orthorhombic Ca2Si, La-on-Ca substitution, 4c site (0.02, 0.25, 0.18)
functional: HSE06 hybrid DFT
remark: further charges may be stable
transition level above valence band (+1/0): 0.71 eV
transition level below conduction band (+1/0): 0.00 eV

K4Nb8SiO34P4 in P-4m2, No. 115, F-on-O substitution, 2g site at (0, 0.5, 0.75)
functional: r2SCAN with HSE06 band edges
remark: By its imaginary polar vibration the perfect crystal would distort at 0 K, and these numbers are for the undistorted form
transition level above valence band (+1/0): 3.48 eV
transition level below conduction band (+1/0): 0.00 eV

Sr2GeO4 in Pna21, No. 33, Li-on-Sr substitution, Wyckoff position 4a (0.2, 0.71, 0.14)
functional: DD-RSH-CAM
transition level above valence band (+1/-1): 2.27 eV
transition level below conduction band (+1/-1): 5.12 eV

orthorhombic Bi2Se3, O-on-Se substitution, 4c site (0.22, 0.25, 0.3)
functional: r2SCAN+rVV10 with HSE06 band edges
transition level above valence band (+2/0): 0.54 eV
transition level below conduction band (+2/0): 0.99 eV

monoclinic ZrO2 in P21/c, Ga on Zr's site next to Ge on Zr's site
functional: r2SCAN meta-GGA
remark: the host may rearrange around Ga_Zr–Ge_Zr(+1); the host may rearrange around Ga_Zr–Ge_Zr(+2)
transition level above valence band (+2/+1): -0.22 eV

PdP2 in C2/c, C on P's site
functional: r2SCAN with HSE06 band edges
transition level above valence band (0/-1): 0.02 eV
transition level below conduction band (0/-1): 0.98 eV

In2Ca3Si3O12 in Ia-3d, No. 230, Ca monovacancy
functional: r2SCAN with HSE06 band edges
remark: further charges may be stable
transition level above valence band (-1/-2): 2.20 eV
transition level below conduction band (-1/-2): 3.47 eV

PNF2 in Cmc21, No. 36, interstitial F
functional: r2SCAN+rVV10 with HSE06 band edges
transition level above valence band (0/-1): 3.33 eV
transition level below conduction band (0/-1): 4.33 eV

Ga2TeSe2 in I41md, No. 109, interstitial H
functional: HSE06 hybrid DFT
transition level above valence band (+1/-1): 1.59 eV
transition level below conduction band (+1/-1): 0.93 eV

monoclinic HfO2 in P21/c, No. 14, Sr-on-Hf substitution next to interstitial F
functional: r2SCAN meta-GGA
remark: Sr_Hf–F_i(-1) can rearrange into a lower defect; the host may rearrange around Sr_Hf–F_i(-1); Sr_Hf–F_i can rearrange into a lower defect
transition level above valence band (-1/-3): 1.40 eV

InSb2S4Cl in C2/m, No. 12, Cl-on-S antisite, atomic position 4i: 0.29, 0, 0.65
functional: HSE06 hybrid DFT
transition level above valence band (+1/0): 2.20 eV
transition level below conduction band (+1/0): 0.00 eV

ordered InAs0.5P0.5 in P-4m2, No. 115, C-on-As substitution
functional: r2SCAN+rVV10 with HSE06 band edges
transition level above valence band (0/-1): 0.02 eV
transition level below conduction band (0/-1): 0.86 eV

Sr2YAlTe5 in Cmc21, Sr vacancy, site 4a at 0 0.12 0
functional: r2SCAN+rVV10 with HSE06 band edges
remark: further charges may be stable
transition level above valence band (+2/0): 0.18 eV
transition level below conduction band (+2/0): 1.59 eV
transition level above valence band (-1/-2): 0.62 eV
transition level below conduction band (-1/-2): 1.14 eV

Sc2S3 in C2/m, No. 12, N-on-S substitution, atomic position 4i: 0.26, 0, 0.76
functional: HSE06 hybrid DFT
transition level above valence band (+1/-1): 0.48 eV
transition level below conduction band (+1/-1): 1.44 eV

AlN, O-on-N substitution next to interstitial N
functional: r2SCAN meta-GGA
remark: O_N–N_i(+3) is lower with its parts further apart; the host may rearrange around O_N–N_i(+3); O_N–N_i(+2) is lower with its parts further apart; the host may rearrange around O_N–N_i(+2)
transition level above valence band (+3/+2): -0.59 eV

C16H12N2O8 in P-1, No. 2, N monovacancy, atomic position 2i: 0.23, 0.19, 0.63
functional: DD-RSH-CAM
transition level above valence band (0/-1): 4.21 eV
transition level below conduction band (0/-1): 0.53 eV

Al2Ca3As4 in C2/c, No. 15, Al-on-Ca antisite, Wyckoff position 4e at (0, 0.1, 0.25)
functional: HSE06 hybrid DFT
transition level above valence band (+1/0): 0.95 eV
transition level below conduction band (+1/0): 0.78 eV
transition level above valence band (0/-1): 1.15 eV
transition level below conduction band (0/-1): 0.58 eV

Al2GaP3 in Cc, No. 9, interstitial H
functional: r2SCAN with HSE06 band edges
transition level above valence band (+1/-1): 1.28 eV
transition level below conduction band (+1/-1): 1.01 eV

ordered ZnTe0.5Se0.5 in I-42d, No. 122, Te-on-Zn antisite
functional: DD-RSH-CAM
transition level above valence band (+2/+1): 0.44 eV
transition level below conduction band (+2/+1): 2.36 eV
transition level above valence band (+1/0): 0.91 eV
transition level below conduction band (+1/0): 1.89 eV
transition level above valence band (0/-1): 1.88 eV
transition level below conduction band (0/-1): 0.92 eV

YCuSe2 in C2/m, As on Se's site, site 4i at 0.38 0 0.71
functional: r2SCAN with HSE06 band edges
transition level above valence band (0/-1): 0.12 eV
transition level below conduction band (0/-1): 1.85 eV

1T-HfS2, Al-on-Hf substitution
functional: HSE06 hybrid DFT
remark: further charges may be stable
transition level above valence band (+1/-1): 0.24 eV
transition level below conduction band (+1/-1): 1.62 eV

BaGeF6 in R-3m, No. 166, Al-on-Ge substitution
functional: DD-RSH-CAM
remark: further charges may be stable
transition level above valence band (0/-1): 4.26 eV
transition level below conduction band (0/-1): 8.63 eV

LaPdSbO6 in P312, interstitial H
functional: r2SCAN with HSE06 band edges
transition level above valence band (+1/0): 2.35 eV
transition level below conduction band (+1/0): 1.20 eV
transition level above valence band (0/-1): 3.10 eV
transition level below conduction band (0/-1): 0.45 eV

ordered Hf0.875Zr0.125O2 in P1, No. 1, interstitial Zr
functional: r2SCAN with HSE06 band edges
remark: further charges may be stable
transition level above valence band (+4/+3): 3.63 eV
transition level below conduction band (+4/+3): 2.27 eV
transition level above valence band (+3/+1): 3.73 eV
transition level below conduction band (+3/+1): 2.17 eV
transition level above valence band (+1/0): 4.12 eV
transition level below conduction band (+1/0): 1.79 eV

Sc2O2S in P63/mmc, No. 194, Sc monovacancy
functional: r2SCAN with HSE06 band edges
transition level above valence band (+1/-2): 0.78 eV
transition level below conduction band (+1/-2): 2.41 eV
transition level above valence band (-2/-3): 0.96 eV
transition level below conduction band (-2/-3): 2.22 eV

ZnSr2S3 in Pnma, No. 62, interstitial S
functional: HSE06 hybrid DFT
remark: further charges may be stable
transition level above valence band (+2/0): 0.32 eV
transition level below conduction band (+2/0): 3.06 eV
transition level above valence band (0/-2): 2.88 eV
transition level below conduction band (0/-2): 0.50 eV

monoclinic ZnSiO3 pyroxene, Cl-on-O substitution, Wyck. 8f, x/a = 0.12, y/b = 0.26, z/c = 0.13
functional: r2SCAN with HSE06 band edges
transition level above valence band (+1/0): 4.80 eV
transition level below conduction band (+1/0): 0.74 eV

C28H22N2O18Sm2 in P-1, No. 2, H monovacancy, atomic position 2i: 0.43, 0.39, 0.93
functional: HSE06 hybrid DFT
remark: 4f levels left out
transition level above valence band (0/-1): 3.03 eV
transition level below conduction band (0/-1): 1.03 eV

Zn3SeS2 in Cc, No. 9, S monovacancy, Wyckoff position 4a (0.39, 0.25, 0.63)
functional: HSE06 hybrid DFT
transition level above valence band (+2/0): 1.55 eV
transition level below conduction band (+2/0): 1.43 eV
transition level above valence band (0/-1): 2.62 eV
transition level below conduction band (0/-1): 0.36 eV
transition level above valence band (-1/-2): 2.65 eV
transition level below conduction band (-1/-2): 0.33 eV

ScBiSr2O6 in P21/c, No. 14, Bi-on-Sc antisite
functional: HSE06 hybrid DFT
remark: further charges may be stable
transition level above valence band (+2/0): 2.11 eV
transition level below conduction band (+2/0): 1.60 eV

CdS in P63mc, No. 186, Ag-on-Cd substitution, on the 2b lattice site, (x, y, z) = (1/3, 2/3, 0.25)
functional: HSE06 hybrid DFT
remark: further charges may be stable
transition level above valence band (0/-1): 0.65 eV
transition level below conduction band (0/-1): 1.54 eV

Ba2Si5N8 in Pmn21, No. 31, P-on-Si substitution, Wyckoff position 2a (0, 0.95, 0.69)
functional: DD-RSH-CAM
remark: further charges may be stable
transition level above valence band (+1/-1): 4.71 eV
transition level below conduction band (+1/-1): 0.21 eV